amorphous In-Zn mixed oxide with a molar In-to-Zn ratio of 1:2, O atom (neighbours In at 2.09 Å (which has 5 O), In at 2.10 Å (6 O), Zn at 2.15 Å (5 O), Zn at 2.15 Å (4 O); 2.5 Å from the defect) at interstitial H (charge -1; as H on metal; nearest metals Zn at 1.7 Å, Zn at 1.7 Å, Zn at 1.8 Å, Zn at 2.8 Å and In at 3.2 Å) by HSE06 on r²SCAN geometries (remark: such values missed their lab check; a learned potential made the glass; it may ionize in a larger cell; usually not the lowest form at this charge) -> ¹⁷O NMR quadrupolar coupling parameter C_Q -4.08 MHz, asymmetry parameter of the nuclear quadrupole interaction 0.23
amorphous In-Ga mixed oxide with a molar In-to-Ga ratio of 1:1, O atom (bonded to 1 In and 3 Ga; 2.91 Å from the defect) at interstitial H (charge -1; as a hydroxyl; nearest metals Ga at 2.6 Å, In at 2.6 Å, In at 2.6 Å, In at 2.7 Å and In at 3.2 Å) by HSE06 on r²SCAN geometries (remark: such values missed their lab check; a learned potential made the glass; it may ionize in a larger cell; metals trap two of the electrons, and in HSE06 such forms are almost never as stable as charge +1) -> ¹⁷O NMR quadrupolar coupling parameter C_Q 2.69 MHz
a-In–Ga–Zn–O with cation ratio In:Ga:Zn = 1:3:2, O atom (bonded to 1 In and 2 Ga; 3.17 Å from the defect) at interstitial H (charge -1; as H on metal; nearest metals Zn at 1.7 Å, In at 1.8 Å, Ga at 2.8 Å, In at 3.2 Å and Zn at 3.2 Å) by HSE06 on r²SCAN geometries (remark: such values missed their lab check; a learned potential made the glass; the structure isn't a minimum in HSE06; usually not the lowest form at this charge) -> ¹⁷O NMR quadrupolar coupling parameter C_Q 5.51 MHz
amorphous Ga-Zn mixed oxide with a molar Ga-to-Zn ratio of 5:1, O atom (bonded to 3 Ga; 3.60 Å from the defect) at interstitial H (charge +1; as a hydroxyl; nearest metals Ga at 2.5 Å, Ga at 2.5 Å, Zn at 2.6 Å, Zn at 2.9 Å and Ga at 3.1 Å) by HSE06 on r²SCAN geometries (remark: such values missed their lab check; a learned potential made the glass) -> ¹⁷O NMR quadrupolar coupling parameter C_Q 5.43 MHz